| Crystal | Symmetry | Case | Theory | Remark | Result |
|---|---|---|---|---|---|
| one Hf atom on free-standing monolayer 1H-WSe2 with one W vacancy | - | where it lands from above, in a periodic sheet of 80 atoms | HSE06+rVV10 on r2SCAN+rVV10 geometries | - | highest filled level relative to the vacuum (on the atom's side) -5.53 eV; lowest empty level relative to the vacuum (on the atom's side) -4.95 eV |
| amorphous Al2O3 surface with 7.2 OH groups per nm² after Ru(tmm)(CO)3 reacts with O-H* to form O-Ru(CO)3(tmm·H)* | - | H2 adsorbed, 1.11 nm² surface unit cell | r2SCAN+rVV10 | not checked against measurements; one patch of a glass that a learned potential made; the precursor's own reaction is doubtful; the slab has a lower form | molecular adsorption energy (negative if bound) -0.12 eV |
| bare Cu(111) | - | reaction Ru(EtCp)(NC4H4) → Ru(EtCp)* + NC4H4* (Ru(EtCp)(NC4H4) = (ethylcyclopentadienyl)(pyrrolyl)ruthenium), 0.88 nm² cell | optB88-vdW//r2SCAN+rVV10 | not checked against measurements | reaction energy (from the separated reactants to the adsorbed products) -0.88 eV |
| a-InGaZnO4 at a low density of 4.75 g/cm³ | - | In atom (bonded to 4 O; 2.13 Å from the defect) at an O vacancy holding one H (charge +1; as H on metal; the missing O was bonded to 2 In and 1 Ga; nearest metals Ga at 1.7 Å, In at 2.1 Å, Zn at 3.3 Å, In at 3.4 Å and In at 3.6 Å) | r2SCAN | not checked against measurements; a learned potential made the glass; includes a lasting rearrangement of the glass; without the cell's charged background, about 0.2 eV higher per unit of positive charge; with the core hole its sign may differ | initial-state In 1s binding-energy shift (relative to its element's mean in the defect-free film) 0.32 eV; initial-state In 1s binding-energy shift (relative to the same atom without the defect) 0.40 eV |
| clean Mo(110) | - | ordered monolayer of the thiol C11H24S (R-SH → RS* + ½ H2, R = undecyl), molecular coverage 4.09 nm⁻², 2 per periodic cell | optB88-vdW on rev-vdW-DF2 geometries | this kind of calculation missed its lab check; such changes were mostly too negative; noisy by about 0.05 eV | change in work function on coating -1.83 eV |
| TiSi | Pnma | 0.2 at% Si above stoichiometry | PBEsol + transition-state theory with r2SCAN vibrations | the same calculation in r2SCAN missed its lab check on diffusion in compounds; leaves out a mechanism that could be faster; a lower path may exist | Arrhenius activation energy at 300 °C of the net-transport (not tracer) diffusivity of whole formula units (along c) 4.10 eV; log10 of the net-transport (not tracer) diffusivity of whole formula units in cm²/s at 100 °C (along c) -56.9; log10 of the net-transport (not tracer) diffusivity of whole formula units in cm²/s at 300 °C (along c) -37.6; log10 of the net-transport (not tracer) diffusivity of whole formula units in cm²/s at 400 °C (along c) -32.2 |
| reaction Ru(C2H5)Cp(CO)2* → Ru(C2H5)Cp(CO)* + CO* on Ru(0001) precovered with 1.3 (Cp) per nm² | - | 1.59 nm² surface supercell | harmonic transition-state theory on optB88-vdW//rev-vdW-DF2 | the same calculation in rev-vdW-DF2 missed its lab check on clean surfaces' barriers; may be too fast, as any rise to the separated fragments isn't counted | log10 of the forward rate constant in s⁻¹ (200 °C) 12.9; log10 of the forward rate constant in s⁻¹ (300 °C) 12.9; log10 of the forward rate constant in s⁻¹ (400 °C) 12.9; log10 of the reaction probability per collision from the gas (300 °C, if the layer doesn't block it) 0.0 |
| gas-phase reaction GeCl3(NC4H8) → GeCl3 + NC4H8 | - | NC4H8: pyrrolidino | a collision-limit estimate on PBE0-D3(BJ) | not checked against measurements | log10 of an upper bound on the high-pressure rate constant in s⁻¹ (200 °C) -11.0; log10 of an upper bound on the high-pressure rate constant in s⁻¹ (300 °C) -5.5; log10 of an upper bound on the high-pressure rate constant in s⁻¹ (400 °C) -1.7 |